r²SCAN+U run on monoclinic Ni3Sb(PO4)4 (space group Pm, monoclinic) finished: bulk over shear modulus = 1.26, longitudinal sound speed = 5.67 km/s, transverse sound speed = 3.52 km/s, mean sound speed = 3.88 km/s, Debye temperature = 518 K, minimum lattice thermal conductivity = 1.4 W/(m K)
DFT-r2SCAN run on Ir4ZnB3 (space group Pmmm) (remark: metallic, and in good metals electrons carry most of the heat) finished: bulk over shear modulus = 2.97, longitudinal sound speed = 5.03 km/s, transverse sound speed = 2.43 km/s, mean sound speed = 2.73 km/s, Debye temperature = 360 K, minimum lattice thermal conductivity = 1.1 W/(m K)
DFT-r2SCAN run on trigonal Y2O2Se (space group P-3m1, trigonal) finished: bulk over shear modulus = 1.75, longitudinal sound speed = 6.13 km/s, transverse sound speed = 3.49 km/s, mean sound speed = 3.88 km/s, Debye temperature = 447 K, minimum lattice thermal conductivity = 1.1 W/(m K)
DFT-r2SCAN run on monoclinic Cu2ZnSnSe3S (space group Cm, monoclinic) finished: bulk over shear modulus = 2.41, longitudinal sound speed = 4.39 km/s, transverse sound speed = 2.27 km/s, mean sound speed = 2.54 km/s, Debye temperature = 269 K, minimum lattice thermal conductivity = 0.63 W/(m K)
r²SCAN+rVV10 run on NdSe2 (space group P21/c) finished: bulk over shear modulus = 1.78, longitudinal sound speed = 4.38 km/s, transverse sound speed = 2.48 km/s, mean sound speed = 2.76 km/s, Debye temperature = 282 K, minimum lattice thermal conductivity = 0.61 W/(m K)
r²SCAN+U run on triclinic NiV2Te2O10 (space group P-1, triclinic) finished: bulk over shear modulus = 1.21, longitudinal sound speed = 5.18 km/s, transverse sound speed = 3.24 km/s, mean sound speed = 3.57 km/s, Debye temperature = 466 K, minimum lattice thermal conductivity = 1.2 W/(m K)
DFT-r2SCAN run on tetragonal Ca2Zn7In (space group P-4m2, tetragonal) (remark: metallic, and in good metals electrons carry most of the heat) finished: bulk over shear modulus = 2.68, longitudinal sound speed = 4.03 km/s, transverse sound speed = 2.01 km/s, mean sound speed = 2.26 km/s, Debye temperature = 250 K, minimum lattice thermal conductivity = 0.62 W/(m K)
DFT-r2SCAN run on CaSiTeO6 (space group P312) finished: bulk over shear modulus = 1.83, longitudinal sound speed = 7.02 km/s, transverse sound speed = 3.95 km/s, mean sound speed = 4.39 km/s, Debye temperature = 574 K, minimum lattice thermal conductivity = 1.6 W/(m K)
DFT-r2SCAN run on hexagonal La3MnAlS7 (space group P63, hexagonal) finished: bulk over shear modulus = 2.00, longitudinal sound speed = 4.83 km/s, transverse sound speed = 2.65 km/s, mean sound speed = 2.95 km/s, Debye temperature = 309 K, minimum lattice thermal conductivity = 0.70 W/(m K)
r²SCAN+rVV10 run on orthorhombic Ba2OBr2 (space group Ibam, orthorhombic) finished: bulk over shear modulus = 3.01, longitudinal sound speed = 3.10 km/s, transverse sound speed = 1.49 km/s, mean sound speed = 1.67 km/s, Debye temperature = 158 K, minimum lattice thermal conductivity = 0.34 W/(m K)
DFT-r2SCAN run on TaW4Si10 (space group I4/mmm) (remark: metallic, and in good metals electrons carry most of the heat) finished: bulk over shear modulus = 1.17, longitudinal sound speed = 7.05 km/s, transverse sound speed = 4.46 km/s, mean sound speed = 4.90 km/s, Debye temperature = 611 K, minimum lattice thermal conductivity = 1.6 W/(m K)
r²SCAN+U run on orthorhombic Sr2MnGaO5 (space group Ima2, orthorhombic) finished: bulk over shear modulus = 2.03, longitudinal sound speed = 6.31 km/s, transverse sound speed = 3.44 km/s, mean sound speed = 3.83 km/s, Debye temperature = 481 K, minimum lattice thermal conductivity = 1.3 W/(m K)
r²SCAN+rVV10 run on Ag2HgSiTeS3 (space group Cm) finished: bulk over shear modulus = 3.26, longitudinal sound speed = 3.49 km/s, transverse sound speed = 1.63 km/s, mean sound speed = 1.83 km/s, Debye temperature = 190 K, minimum lattice thermal conductivity = 0.45 W/(m K)
DFT-r2SCAN run on orthorhombic BaY2ZnO5 (space group Pnma, orthorhombic) finished: bulk over shear modulus = 2.03, longitudinal sound speed = 6.10 km/s, transverse sound speed = 3.32 km/s, mean sound speed = 3.71 km/s, Debye temperature = 460 K, minimum lattice thermal conductivity = 1.2 W/(m K)
DFT-r2SCAN run on monoclinic Ca3Au4Al7 (space group C2/m, monoclinic) (remark: metallic, and in good metals electrons carry most of the heat) finished: bulk over shear modulus = 2.01, longitudinal sound speed = 4.61 km/s, transverse sound speed = 2.52 km/s, mean sound speed = 2.81 km/s, Debye temperature = 311 K, minimum lattice thermal conductivity = 0.74 W/(m K)
r²SCAN+rVV10 run on C12H8O4 (space group P-1) finished: bulk over shear modulus = 2.23, longitudinal sound speed = 5.06 km/s, transverse sound speed = 2.68 km/s, mean sound speed = 2.99 km/s, Debye temperature = 428 K, minimum lattice thermal conductivity = 1.3 W/(m K)